## barium strontium tungsten oxide (Ba₂SrWO₆) (#12)
r2SCAN results
density: 6.73 g/cm³
energy above competing phases: -39 meV/atom
cohesive energy: 6.08 eV/atom

## cadmium iron oxide (Cd₆FeO₈) (#139)
r2SCAN+U results
density: 7.12 g/cm³
energy above competing phases: 47 meV/atom

## barium silver aluminum germanide (Ba₂Ag₉Al₆Ge₂) (#166)
r2SCAN results
density: 6.85 g/cm³
energy above competing phases: 104 meV/atom
cohesive energy: 3.27 eV/atom
states at Fermi level: 0.31 per eV per atom

## Mn(OH)Br (#156)
r2SCAN+rVV10 results
density: 4.33 g/cm³
cohesive energy: 3.88 eV/atom

## Sr(ClO4)2 (C2/m)
r2SCAN results
density: 3.38 g/cm³
energy above competing phases: 110 meV/atom
cohesive energy: 3.15 eV/atom
lab value: Sr(ClO4)2 (phase not stated): density = 3 g/cm³ (298 K)

## La2SiAs3 (Ibam)
r2SCAN results
density: 5.93 g/cm³
cohesive energy: 4.33 eV/atom
states at Fermi level: 0.65 per eV per atom

## delta-platinum dibismuthide
r2SCAN results
density: 12.63 g/cm³
cohesive energy: 3.69 eV/atom
states at Fermi level: 0.43 per eV per atom
lab value: PtBi2 (pyrite, Pa-3): density = 13.526 g/cm³ (298 K)

## adamite-type zinc hydroxide phosphate
r2SCAN+rVV10 results
density: 4.10 g/cm³
energy above competing phases: 10 meV/atom
cohesive energy: 4.56 eV/atom
lab value: Zn2(PO4)(OH) (tarbuttite, P-1): density = 4.14 g/cm³

## rubidium nickel bismuth sulfide (RbNi₃BiS₂) (#166)
r2SCAN+rVV10 results
density: 5.68 g/cm³
energy above competing phases: 127 meV/atom
cohesive energy: 3.91 eV/atom
states at Fermi level: 0.55 per eV per atom

## barium strontium rhodium hydride (BaSrRhH₅) (#129)
r2SCAN results
density: 4.59 g/cm³
energy above competing phases: 4 meV/atom
cohesive energy: 3.27 eV/atom

## Ca2GeSiN4 (Pc)
r2SCAN results
density: 3.79 g/cm³
energy above competing phases: 13 meV/atom
cohesive energy: 5.09 eV/atom

## zinc monoxide (ZnO)
r2SCAN results
density: 5.72 g/cm³
energy above competing phases: -971 meV/atom
cohesive energy: 3.79 eV/atom
lab value: density = 5.68 g/cm³ (zincite, from specific gravity), cohesive energy = 3.8 eV per atom (heat of atomization, solid oxide)